Calculated properties

Q: What does HSE06 give for the (100) facet of Sr$_2$ZnNAs [#11] (19.5 Å film)?
A: The average nearest-neighbour interatomic distance is 2.299 Å, the distance between the top and bottom atomic planes of the slab is 17.38 Å and the minimum distance between any two atoms is 1.913 Å.

Task: estimate the PBEsol result for the (0001) facet of hcp Sn [#194] (10.6 Å film).
Answer: average nearest-neighbour interatomic distance 3.241 Å, distance between the top and bottom atomic planes of the slab 8.082 Å and minimum distance between any two atoms 3.241 Å

Q: What does r2SCAN give for the (010) surface of Rh5Sn [C2/m] (7.8 Å film)?
A: The average nearest-neighbour interatomic distance is 2.655 Å, the distance between the top and bottom atomic planes of the slab is 6.206 Å and the minimum distance between any two atoms is 2.631 Å.

Task: estimate the r2SCAN result for the (100) surface of Ni8SnAs2 [P-1] (4.1 Å film).
Answer: average nearest-neighbour interatomic distance 2.331 Å, distance between the top and bottom atomic planes of the slab 3.095 Å and minimum distance between any two atoms 2.265 Å

Task: estimate the r2SCAN result for the (110) facet of Fe$_4$CoPt$_2$Ni [#99] (3.8 Å film).
Answer: average nearest-neighbour interatomic distance 2.460 Å, distance between the top and bottom atomic planes of the slab 2.136 Å and minimum distance between any two atoms 2.359 Å

Q: What does HSE06 give for the (100) facet of CdSnWO$_6$ [#102] (4.8 Å film)?
A: The average nearest-neighbour interatomic distance is 1.874 Å, the distance between the top and bottom atomic planes of the slab is 5.052 Å and the minimum distance between any two atoms is 1.768 Å.

Q: What does PBEsol give for the (001) facet of beta-BiFeO$_3$ [#62] (8.1 Å film) (remark: not the ground state)?
A: The average nearest-neighbour interatomic distance is 1.972 Å, the distance between the top and bottom atomic planes of the slab is 7.202 Å and the minimum distance between any two atoms is 1.835 Å.

Q: What does r2SCAN give for the (100) facet of beta-PtO$_2$ [#58] (13.4 Å film)?
A: The average nearest-neighbour interatomic distance is 1.993 Å, the distance between the top and bottom atomic planes of the slab is 13.12 Å and the minimum distance between any two atoms is 1.969 Å.

Task: estimate the PBEsol result for the (001) facet of Sn$_2$HgBi$_2$ [#2] (11.5 Å film).
Answer: average nearest-neighbour interatomic distance 3.005 Å, distance between the top and bottom atomic planes of the slab 10.18 Å and minimum distance between any two atoms 2.936 Å

Q: What does r2SCAN give for the (10$\bar{1}$0) facet of Pt$_2$Pd$_7$ [#189] (13.1 Å film)?
A: The average nearest-neighbour interatomic distance is 2.658 Å, the distance between the top and bottom atomic planes of the slab is 11.17 Å and the minimum distance between any two atoms is 2.620 Å.

Q: What does r2SCAN give for the (11$\bar{2}$0) facet of BiGaO$_3$ [#148] (7.8 Å film)?
A: The average nearest-neighbour interatomic distance is 1.974 Å, the distance between the top and bottom atomic planes of the slab is 6.940 Å and the minimum distance between any two atoms is 1.827 Å.

Task: estimate the r2SCAN result for the (10$\bar{1}$0) facet of Ba$_2$MgSn$_6$ [#164] (18.0 Å film).
Answer: average nearest-neighbour interatomic distance 3.121 Å, distance between the top and bottom atomic planes of the slab 16.31 Å and minimum distance between any two atoms 2.904 Å

Task: estimate the r2SCAN result for the (110) facet of Pd$_3$Se [#63] (9.1 Å film).
Answer: average nearest-neighbour interatomic distance 2.386 Å, distance between the top and bottom atomic planes of the slab 8.288 Å and minimum distance between any two atoms 2.362 Å

Task: estimate the HSE06 result for the (010) facet of LaSeO$_3$F [#11] (3.7 Å film).
Answer: average nearest-neighbour interatomic distance 1.914 Å, distance between the top and bottom atomic planes of the slab 2.507 Å and minimum distance between any two atoms 1.694 Å

Q: What does r2SCAN give for the (100) facet of TaB$_2$ [#141] (6.4 Å film)?
A: The average nearest-neighbour interatomic distance is 1.980 Å, the distance between the top and bottom atomic planes of the slab is 4.893 Å and the minimum distance between any two atoms is 1.774 Å.

Task: estimate the PBEsol result for a (10$\bar{1}$0)-oriented film of Mg$_3$Y$_2$Au$_4$ (about 8 Å thick (on the ordered crystal's own axes), with Cu for the outermost Au).
Answer: average nearest-neighbour interatomic distance 2.739 Å, geometric thickness (center to center of the outermost atoms) 6.118 Å and substituent–host nearest-neighbor distance in the film 2.691 Å

Q: What does PBEsol give for a (110)-oriented film of MgSc$_3$Pd$_2$ (about 12 Å thick, with Li for the outermost Mg)?
A: The average nearest-neighbour interatomic distance is 2.768 Å, the geometric thickness (center to center of the outermost atoms) is 9.517 Å and the substituent–host nearest-neighbor distance in the film is 3.051 Å.

Task: estimate the r2SCAN result for the (110) facet of Mo$_8$Ru [#139] (13.2 Å film).
Answer: average nearest-neighbour interatomic distance 2.652 Å, distance between the top and bottom atomic planes of the slab 11.06 Å and minimum distance between any two atoms 2.596 Å

Q: What does HSE06 give for the (110) facet of Al$_2$NP [#26] (9.0 Å film)?
A: The average nearest-neighbour interatomic distance is 1.956 Å, the distance between the top and bottom atomic planes of the slab is 7.828 Å and the minimum distance between any two atoms is 1.763 Å.

Q: What does r2SCAN give for the (110) facet of PdNi$_2$Al$_3$ [#123] (10.3 Å film)?
A: The average nearest-neighbour interatomic distance is 2.464 Å, the distance between the top and bottom atomic planes of the slab is 8.365 Å and the minimum distance between any two atoms is 2.370 Å.

Task: estimate the PBEsol result for the (11-20) surface of CrNbCN [R3m] (4.6 Å film).
Answer: average nearest-neighbour interatomic distance 1.938 Å, distance between the top and bottom atomic planes of the slab 3.144 Å and minimum distance between any two atoms 1.880 Å

Q: What does PBEsol give for the (110) facet of MgYPt$_2$ [#123] (4.9 Å film)?
A: The average nearest-neighbour interatomic distance is 2.688 Å, the distance between the top and bottom atomic planes of the slab is 2.592 Å and the minimum distance between any two atoms is 2.651 Å.

Q: What does r2SCAN give for the (10$\bar{1}$0) facet of YPo [#225] (7.6 Å film)?
A: The average nearest-neighbour interatomic distance is 3.098 Å, the distance between the top and bottom atomic planes of the slab is 6.625 Å and the minimum distance between any two atoms is 3.012 Å.

Q: What does HSE06 give for the (10-11) surface of CaAg2S2 [P-3m1] (9.5 Å film)?
A: The average nearest-neighbour interatomic distance is 2.616 Å, the distance between the top and bottom atomic planes of the slab is 7.311 Å and the minimum distance between any two atoms is 2.557 Å.

Q: What does r2SCAN give for the (110) facet of Y$_4$AuAl$_3$ [#123] (12.6 Å film)?
A: The average nearest-neighbour interatomic distance is 3.056 Å, the distance between the top and bottom atomic planes of the slab is 10.58 Å and the minimum distance between any two atoms is 2.920 Å.

Task: estimate the r2SCAN result for the (100) facet of CuNiO$_2$ [#12] (9.7 Å film) (remark: doubtful).
Answer: average nearest-neighbour interatomic distance 1.981 Å, distance between the top and bottom atomic planes of the slab 7.728 Å and minimum distance between any two atoms 1.959 Å

Task: estimate the r2SCAN result for the (100) surface of ScCo4Sb2 [P42/mnm] (7.3 Å film).
Answer: average nearest-neighbour interatomic distance 2.402 Å, distance between the top and bottom atomic planes of the slab 7.237 Å and minimum distance between any two atoms 2.281 Å

Q: What does r2SCAN give for the (11$\bar{2}$0) facet of LaSc$_2$NO$_2$ [#164] (8.0 Å film)?
A: The average nearest-neighbour interatomic distance is 2.177 Å, the distance between the top and bottom atomic planes of the slab is 7.168 Å and the minimum distance between any two atoms is 2.023 Å.

Task: estimate the r2SCAN result for the (10$\bar{1}$0) facet of TaMoAs$_2$ [#164] (5.7 Å film).
Answer: average nearest-neighbour interatomic distance 2.581 Å, distance between the top and bottom atomic planes of the slab 4.990 Å and minimum distance between any two atoms 2.544 Å

Task: estimate the r2SCAN result for the (11$\bar{2}$0) facet of PbSnSe$_2$ [#166] (8.5 Å film).
Answer: average nearest-neighbour interatomic distance 2.795 Å, distance between the top and bottom atomic planes of the slab 6.629 Å and minimum distance between any two atoms 2.742 Å

Task: estimate the r2SCAN+D3(BJ) result for a freestanding sheet of La$_2$PbI$_2$ [#164] (2 layers).
Answer: average nearest-neighbour interatomic distance 3.273 Å, geometric thickness (center to center of the outermost atoms) 18.40 Å and average interlayer spacing 10.87 Å

Task: estimate the r2SCAN result for the (100) surface of CaFeCoC2 [I-4m2] (5.1 Å film).
Answer: average nearest-neighbour interatomic distance 2.005 Å, distance between the top and bottom atomic planes of the slab 3.689 Å and minimum distance between any two atoms 1.750 Å